Hf3ZrO8 (Pmm2, orthorhombic), Y_{Hf} (site 1 of 2), 1 in 6 by B3LYP (remark: doubtful) => net spin moment of the cell 1 μB